{"formula": "reaction Ru(EtCp)2* → Ru(EtCp)* + (EtCp)* on Ru(0001) precovered with 7.5 CO per nm²", "case": "periodic surface cell of 1.59 square nanometres", "xc": "harmonic transition-state theory on RPBE//rev-vdW-DF2", "remark": "any barrier to entering the layer is left out; DFT didn't follow the whole path; may be too fast, as any rise to the separated fragments isn't counted", "log10(reaction probability per collision from the gas) at 300 °C, site blocking by the layer ignored": -32.6}
{"formula": "reaction MoCp2Cl2* → MoCp2Cl* + Cl* on Mo(110) precovered with 9.1 NH per nm²", "case": "periodic surface cell of 1.75 square nanometres", "xc": "harmonic transition-state theory on r²SCAN+rVV10//rev-vdW-DF2", "remark": "the same calculation in rev-vdW-DF2 missed its lab check on clean surfaces' barriers; the layer has a lower arrangement that the search missed; the layer rearranges into a higher form than its reference, and a lower one may exist; any barrier to entering the layer is left out; may be too fast, as any rise to the separated fragments isn't counted", "log10(reaction probability per collision from the gas) at 300 °C, site blocking by the layer ignored": 0.0}
{"formula": "reaction Ir(cod)(Cp)* → Ir(cyclo[CCHCHCHCH])(cod)* + H* on Ir(211) precovered with 7.7 O per nm²", "case": "1.82 nm² cell, cod: 1,5-cyclooctadiene", "xc": "harmonic transition-state theory on r²SCAN+rVV10//rev-vdW-DF2", "remark": "the same calculation in rev-vdW-DF2 missed its lab check on clean surfaces' barriers; the barrier may be too low, as DFT didn't follow the whole path; any barrier to entering the layer is left out; may be too fast, as any rise to the separated fragments isn't counted", "log10(reaction probability per collision from the gas) at 300 °C, site blocking by the layer ignored": 0.0}
{"formula": "dissociation of adsorbed N2H4 into 2 adsorbed NH2 on Rh(211) at a Cl precoverage of 5.6 nm⁻²", "case": "periodic surface cell of 1.07 square nanometres", "xc": "harmonic transition-state theory on RPBE//rev-vdW-DF2", "remark": "any barrier to entering the layer is left out", "log10(reaction probability per collision from the gas) at 300 °C, site blocking by the layer ignored": -2.1}